Simulation summary

LAK on r²SCAN geometries gives an O atom (bonded to 1 In, 1 Ga and 1 Zn; to 2 In, 1 Ga and 1 Zn without the defect; 3.31 Å from the defect) at an O vacancy (charge 0; the missing O was bonded to 2 In, 1 Ga and 1 Zn; nearest metals Ga at 2.2 Å, Zn at 2.2 Å, In at 2.3 Å, In at 2.6 Å and In at 3.0 Å) in In-Ga-Zn oxide (amorphous, 2:1:1 metal atomic ratio) (remark: such values missed their lab check; a learned potential made the glass; includes a lasting rearrangement of the glass) a nuclear quadrupole coupling constant C_Q of ¹⁷O of 5.12 MHz. harmonic transition-state theory on optB88-vdW//rev-vdW-DF2 predicts that Al(CH3)2Cl* → Al(CH3)2* + Cl* on Al-precovered Al/Ni-terminated NiAl(110) (12.8 Al/nm²) (0.94 nm² cell) (remark: the same calculation in rev-vdW-DF2 missed its lab check on clean surfaces' barriers; an adsorbed state may be short-lived; the surface itself rearranges; further bonds break past the saddle) has a lg(k_rev/s⁻¹) at 300 °C, site-normalised, unit coverages of 10.2. DFT-HSE06 predicts that the Re_Ti defect in cubic SrTiO3 (remark: spin-orbit coupling matters here, and is left out; a less sure level; less sure for a partly filled d or f shell; a charge may not be stable; the host's gap is unsure) has a (2+/+) level relative to the valence band maximum of 2.29 eV, a (2+/+) level's depth below the conduction band minimum of 1.04 eV, a (+/0) level relative to the valence band maximum of 2.46 eV and a (+/0) level's depth below the conduction band minimum of 0.87 eV. DD-PBE0 on HSE06 geometries gives Hg on Ga's site in β-Ga2O3 [C2/m] (charge +1, spin 1, on the Ga site with 6 O at a mean 2.00 Å, about Cs symmetry, nucleus: Ga with 6 O at 1.91 to 2.13 Å, 3.19 Å from the atom with the most spin, mean of 2 alike) (remark: the isotropic part lacks core polarization) a ⁶⁹Ga isotropic hyperfine coupling of -18.1 MHz and an axial hyperfine coupling constant b of ⁶⁹Ga (with A∥ = a + 2b) of -0.09 MHz. DD-r²SCAN + one-dimensional multiphonon theory with HSE06 coupling predicts that the Hg_Sn defect in tetragonal rutile SnO2 (net spin 1 μB at charge +1 and 2 μB at charge 0) (remark: other routes probably dominate; such values missed their lab check badly, and real capture can be far faster) has a σn (direct multiphonon, 300 K, q = +1) of 2.8e-22 cm². r²SCAN molecular dynamics predicts that the recoil ejection of Hf from the surface of OH-covered amorphous HfO2 (6.7 nm⁻²) whose OH was then replaced by Br at 3.3 nm⁻² (kick along the outward normal to the Hf atom, which has 5 Hf-O and 2 Hf-Br bonds to the surface and lies 3.55 Å below the highest atom, 1.19 nm² cell at 0 K) (remark: not checked against measurements; may be off, as the trajectory didn't conserve energy well; a learned potential made the glass) has an estimated outward kinetic energy Ek retained by HfBrO(OH) after ejection by a recoil of 22.43 eV of 0.73 eV. BEEF-vdW on rev-vdW-DF2 geometries gives an ordered monolayer of the carboxylic acid C12H25NO2 (R-COOH → RCOO* + ½ H2, R = 11-aminoundecyl) on bare Rh(111) substrate (4.02 molecules per nm², 1 per cell) (remark: this kind of calculation missed its lab check; such changes were mostly too negative) a Φ_coated − Φ_uncoated of -1.07 eV. ωB97M-V/SMD//B3LYP-D4 predicts that the initial intermediate in aqueous-phase Ge–Si bond breaking by NH2O⁻ in the Ge(SiH3)2(OH)–SiH3 cluster model of SiGe (3 further explicit waters, etchant at 1 mol/L, associative path; at this point: adduct) has a Wiberg bond order between the central Ge and the leaving Si of 0.96, an IAO charge on the central Ge atom of 0.34 e and an IAO atomic charge on the departing Si atom of 0.43 e. ωB97M-V/C-PCM//B3LYP-D4 predicts that Ga-As bond breaking by HF(aq) in GaAs modeled as a Ga(OH)2(H2O)-AsH2 cluster (6 further explicit waters, etchant at 1 mol/L, a path on which the metal first binds the new group) (remark: this method missed its lab check; the change with temperature is unreliable; the metal has fewer neighbors than in many solids, so may react far more easily than its film; the metal may hold too few waters; ωB97M-V's barriers on metals are below measured ones) has a log10 of the pseudo-first-order Eyring rate constant per bond in s⁻¹ at 80 °C and 1 mol/L etchant of -0.9. transition-state theory on r²SCAN+rVV10 predicts that the reaction O-Si(SiCl3)Cl2* + H2O2 → O-Si(SiCl3)Cl(OOH)* + HCl (co-reactant's ligand exchange; following O-H* + Si2Cl6 → O-Si(SiCl3)Cl2* + HCl; the grafted Si is bonded to one O of the surface; SiCl3 = trichlorosilyl) on α-cristobalite SiO2(101) with a single-silanol density of 4.9 nm⁻² (1.63 nm² cell) (remark: this method missed its lab check on barriers) has a log10(kf/s⁻¹) at 300 °C starting from the adsorbed pre-reaction complex of 4.9 and a log10(kf/s⁻¹) at 400 °C starting from the adsorbed pre-reaction complex of 5.9. LAK on r²SCAN geometries gives an O atom (bonded to 2 In and 2 Ga; 2.86 Å from the defect) (the lower in coupling of 2 such) at an O vacancy with one H 3.5 Å away (charge -1; as H on metal; the missing O was bonded to 3 In and 1 Zn; the metals nearest to the vacant site are Zn at 1.5 Å, Zn at 1.7 Å, Zn at 1.8 Å, Zn at 2.4 Å and Zn at 3.2 Å) in amorphous InGaZnO4 (remark: such values missed their lab check; a learned potential made the glass; metals trap two of the electrons, and in HSE06 such forms are almost never as stable as charge +1; includes a lasting rearrangement of the glass) a nuclear quadrupole coupling constant C_Q of ¹⁷O of -2.94 MHz. RPBE//rev-vdW-DF2 gives the SiCl3 adsorbate on the Si/Ti-terminated Ti5Si3(0001) facet (remark: the same calculation in rev-vdW-DF2 missed its lab check; the program warned about an electronic state) a formation energy relative to HCl(g), SiH4(g) and H2(g) of -3.64 eV. CCSD(T)//ωB97X-D3(BJ) gives the gas-phase dissociative electron attachment e⁻ + ZnMePh → ZnMe + Ph⁻ (remark: not checked against measurements) a minimum energy thermochemically required for the reaction at 0 K of 2.64 eV. PBEsol on r²SCAN geometries predicts that a single interstitial Rh atom in a-SnO2 (charge +3, mean over cells) (remark: not checked against measurements; a learned potential made the glass; charge or spin leaves the guest in some cells) has an effective migration barrier over 10 Å, measured from the lowest site of 4.29 eV. HSE06 ΔSCF on r²SCAN+rVV10 geometries predicts that a Si atom (in C7H18NSi, which has no bond to the surface; bonded to N and 3 C) of reacted trimethyl(pyrrolidino)silane (turned into C7H18NSi (with H from the slab, with no bond to the surface)) on hydroxylated anatase TiO2(001), with 4.7 terminal OH per nm² (coverage 0.78 per nm²) (remark: not checked against measurements; the real surface's full reconstruction is left out; other products may be lower) has a core-level Si 2p3/2 binding-energy shift (relative to Si bonded to N and 3 C in gaseous SiMe3(NC4H8)) of 1.65 eV. r²SCAN ΔSCF on r²SCAN+rVV10 geometries predicts that a surface O atom (bonded to H and Zn, and to Cl of the adsorbate; 0.6 Å above the adsorbate-free surface's top heavy atom) beside intact adsorbed Cl2 on hydroxylated (0001) slab of wurtzite ZnO (bridging OH: 5.6 nm⁻²) (coverage 0.92 per nm²) (remark: its lab check passed, but had no case like this; the slab has an unscreened polarization field; partly dissociated, with a bond stretched by over 18%; the slab's own field lowers the top's lines by roughly 0.2 eV against the substrate's; at best metastable, as a reacted form is lower; a bond of the surface opens) has an O 1s initial-state shift vs. the substrate line of 2.13 eV. HSE06-D3(BJ)//r²SCAN+rVV10 predicts that the reaction Ga(CH3)2* + H* → GaCH3* + CH4(g) (elimination from an adsorbed fragment; the group's CH3 leaves with the other site's H) at the two atoms of one dimer (Ge-Ga(CH3)2 and Ge-H) on otherwise H-covered Ge(001)-2×1 (2.56 nm² cell) (remark: not checked against measurements) has an activation energy Ea of 1.80 eV and a reverse reaction barrier relative to the adsorbed product state of 1.30 eV. DFT-r2SCAN gives Sc on C's site in 4H-SiC [P63mc] (4H polytype, hexagonal (h) C site, charge +3, 2 unpaired electrons, Sc relaxed off the site, like an interstitial beside a vacancy) a Sc off-centering distance d_off of 1.52 Å. rev-vdW-DF2 predicts that the band of the antisymmetric stretch of H bonded to Mo and Si (mixed with the symmetric stretch of H bonded to Mo and Si; one mode per cell) at the reacting site before the step SiH2* → SiH* + H* (earlier: SiH4 dissociates at its bond to H, then the fragment gives H to the face) on adsorbate-free Mo(110) (1.1 nm² cell) (remark: not checked against measurements) has an absolute IR intensity A per cell (E-field perpendicular to the surface) of 0.9 km/mol. RPBE gives a Sn monomer at a close-packed step on Pt(100) (remark: the same calculation in r2SCAN+rVV10 missed its lab check on metal adatoms) an E_ads at the step foot (vs. free atom, negative = bound) of -5.014 eV. DFT-r2SCAN predicts that N trapped at a vacancy in Ta [Im-3m] (N next to 6 Ta, including the vacancy's formation, N taken from N2 gas) (remark: not checked against measurements) has a solution energy without ZPE correction of -0.18 eV and a ZPE-corrected solution energy of -0.16 eV. DFT-r2SCAN predicts that a Zn atom (bonded to 4 O; 3.51 Å from the defect) at an O vacancy (charge 0; the missing O was bonded to 2 In and 1 Ga; nearest metals In at 1.7 Å, In at 1.9 Å, Ga at 2.6 Å, Ga at 3.1 Å and Ga at 3.4 Å) in In-Ga-Zn oxide (amorphous, 3:2:1 metal atomic ratio) (remark: such values missed their lab check; a learned potential made the glass) has a C_Q(⁶⁷Zn) of 24.2 MHz and an asymmetry ηQ of the quadrupole coupling tensor of 0.10. PBEsol on rescaled r²SCAN geometries predicts that a free-standing 1.13 nm thick (112) film of NbAs [I41md] (10 atomic layers, unlike faces with the top one Nb-terminated, with 3.2 N atoms/nm² adsorbed in an ordered layer on the top face, 300 K, current along [1-10]) (remark: not checked against measurements; functionals differ widely on its moments) has a ballistic conductance per unit width G/W of 1.80 G₀/nm, a ballistic Landauer conductance per cross-sectional area G/A of 0.124 ×10¹⁵ S/m², a ratio of ballistic conductance per cross-sectional area to that of the bulk of 2.02, a CRTA conductivity divided by the bulk value at identical τ of 0.532 and a ballistic conductance relative to the clean film along the same crystal direction of 0.506. PW6B95-D3(BJ)//ωB97X-D3(BJ) gives the gas-phase silylation Mo(CH2CHCH2)Cp(CO)2 + SiHCl3 → Mo(SiCl3)Cp(CO)2 + CH3CHCH2 (remark: not checked against measurements; an atom bridges the metal and another atom in the product) a heat of reaction ΔH at 298 K of 21.9 kJ mol⁻¹. rev-vdW-DF2 on r²SCAN+rVV10 geometries gives the reaction Si-C + CH3OH → Si-OCH3 + H-C of one molecule with one Si-C bond in amorphous silicon oxycarbide with 9% C and no H (modelled as Si42C10O64) (at one 1.93 Å bond picked as typical, with the attacked Si bonded to 2 O and 2 C, and the leaving C to 4 Si at angles of 109°, 113° and 117° to the bond) (remark: not checked against measurements; the glass is a bond-switching model; other bonds change too) a reactant complex energy with respect to the isolated molecule and the empty glass of -0.70 eV. r²SCAN with a full core hole gives an O atom (neighbours Ga at 1.93 Å (which has 4 O), Zn at 1.98 Å (4 O), In at 2.27 Å (5 O), In at 2.31 Å (6 O); 2.77 Å from the defect) at an O vacancy (charge +2; the missing O was bonded to 2 In, 1 Ga and 1 Zn; nearest metals In at 1.9 Å, Ga at 2.0 Å, In at 2.6 Å, In at 2.9 Å and Zn at 3.2 Å) in amorphous In-Ga-Zn oxide (In:Ga:Zn = 3:1:2) (1 eV broadening, energy scale calibrated to ZnO's measured peak) (remark: not checked against measurements; a learned potential made the glass; includes a lasting rearrangement of the glass) a σ_abs at the only O K-edge peak of 1.08 Mb. HSE06 ΔSCF gives a Si atom (bonded to 4 N at 1.69 to 1.81 Å; 1.7 Å from the defect's centre; 3.0 Å into the amorphous Si3N4 from the interface at the N face (000-1) of Al0.25Ga0.75N) at an N vacancy (charge +3; 4.0 Å into the amorphous Si3N4 from the interface at the N face (000-1) of Al0.25Ga0.75N) in a stack of Si3N4/Al0.25Ga0.75N (polar faces) (remark: atoms' shifts narrowly missed their lab check; one small model of the interface; the frozen core made Si's shifts 12% too large in test molecules) a Si 2p chemical shift from the average binding energy in the bulk-like region of the amorphous Si3N4 in the absence of the defect of 1.15 eV. DFT-r2SCAN gives a Ga atom (neighbours O at 1.91, 1.94, 2.01 and 2.08 Å; H at 1.55 Å; nearest metal In at 3.04 Å; 1.55 Å from the defect) at interstitial H (charge -1; as H on metal; nearest metals Ga at 1.6 Å, In at 2.8 Å, In at 3.1 Å, In at 3.3 Å and Ga at 3.3 Å) in In-Ga-Zn oxide (amorphous, 4:1:1 metal atomic ratio) (remark: not checked against measurements; a learned potential made the glass; usually not the lowest form at this charge; without the cell's charged background, about 0.2 eV higher per unit of positive charge; with the core hole its sign may differ) an initial-state Ga 1s binding energy relative to the average for gallium in the defect-free film of -0.55 eV and an initial-state gallium 1s core-electron binding energy minus that of the same atom without the defect of -0.78 eV. CCSD(T)//ωB97X-D3(BJ) gives the reaction WF5(OH)(g) + e⁻ → WF4(OH)⁺(g) + F(g) + 2e⁻ (remark: not checked against measurements) a minimum energy thermochemically required for the reaction at 0 K of 13.34 eV. DFT-r2SCAN gives interstitial hydrogen near the GeO2/Ge(110) heterointerface (4.8 Å into the amorphous GeO2 from interface 2, bonded to 1 O at charge +1, bonded to 1 O at charge -1, Fermi level at the VBM of Ge, against H2 molecules) (remark: one site in one model; its depth differs with its charge; not checked against measurements) a formation energy for a defect charge of +1 of 0.14 eV. HSE06 on r²SCAN geometries gives an O atom (bonded to 2 In and 2 Zn; 3.74 Å from the defect) at an O vacancy (charge +2; the missing O was bonded to 1 In and 2 Ga; nearest metals Ga at 1.9 Å, In at 2.0 Å, Ga at 2.2 Å, In at 2.9 Å and Ga at 3.6 Å) in In-Ga-Zn oxide (amorphous, 2:3:1 metal atomic ratio) (remark: such values missed their lab check; a learned potential made the glass; includes a lasting rearrangement of the glass) a nuclear quadrupole coupling constant C_Q of ¹⁷O of -2.01 MHz. HSE06 on r²SCAN+rVV10 geometries predicts that vacancy-compensated Ca-doped Pca2₁ Hf0.25Zr0.75O2, Ca on 3.12% of cation sites and vacancies on 1.56% of O sites (stress-free, one quasi-random Zr24Hf7CaO63 cell, lowest unconstrained path found for polarization reversal in 32 formula units) (remark: not checked against measurements) has an energy barrier to polarisation reversal, ΔEb of 33.2 meV per formula unit.